Simulation summary

1. ordered Hf0.5Zr0.5O2(010) [P21/m], 5.4 Å film: DFT-PBE surface energy per unit area 1.45 J/m^2
2. TaNbC2 [R-3m], (11-20) surface, 7.9 Å film: DFT-PBEsol surface energy per unit area 3.57 J/m^2
3. zinc-blende AlP(110), 7.7 Å film: DFT-PBEsol surface energy per unit area 0.98 J/m^2
4. ZnCd2Se2Te(11-20) [P3m1], 4.4 Å film: MACE-MPA-0 (machine-learned potential) surface energy per unit area 0.20 J/m^2
5. wurtzite CdSe(11-20) [P63mc], 10.8 Å film: Stillinger-Weber (force field) surface energy per unit area 0.78 J/m^2
6. ordered NbAs0.5P0.5(100) [Imm2], 5.0 Å film: PW91 (remark: doubtful: it includes the strain energy of another functional's geometry) surface energy per unit area 2.39 J/m^2
7. WGe(001) [P213], 10.0 Å film: PET-OMat-S (machine-learned potential) surface energy per unit area 1.66 J/m^2
8. PdAu [Pm-3m], (110) surface, 13.7 Å film: MACE-MPA-0 (machine-learned potential) surface energy per unit area 1.08 J/m^2
9. Zr3WRu2Si3 [Amm2], (010) surface, 17.8 Å film: DFT-PBE surface energy per unit area 2.46 J/m^2
10. MoNi [P4/mmm], (110) surface, 9.2 Å film: DFT-PBE (remark: doubtful: it includes the strain energy of another functional's geometry) surface energy per unit area 2.53 J/m^2
11. CuAu-type NaBi(110), 7.3 Å film: DFT-PBE surface energy per unit area 0.39 J/m^2
12. FeB-type YNi(010) [Pnma], 8.1 Å film: DFT-PBEsol surface energy per unit area 1.45 J/m^2
13. CoZn(11-20) [P-6m2], 3.8 Å film: DFT-PBEsol surface energy per unit area 1.86 J/m^2
14. KH2N(100) [P42/ncm], 12.4 Å film: PET-OMat-S+D3(BJ) (machine-learned potential) surface energy per unit area 0.20 J/m^2
15. Cu2Al3(010) [C2/m], 4.4 Å film: PET-MAD-S 1.6 (machine-learned potential) surface energy per unit area 1.40 J/m^2
16. rutile-type SiO2(100), 8.4 Å film: BKS (force field) surface energy per unit area 3.04 J/m^2; vs experiment: SiO2 (amorphous): mean surface energy = 0.259 J/m² (296 K, heat of solution)